Calculations on one Cl atom captured by the Ir monovacancy in IrSi (#62) (Cl coordinated by 4 Si and 1 Ir, vacancy formation energy included, Cl from HCl releasing H2, removed Ir referenced to elemental Ir) with r²SCAN (remark: not checked against measurements) yield a heat of solution without zero-point correction of 4.25 eV and a dissolution energy including zero-point vibrational energy of 4.25 eV.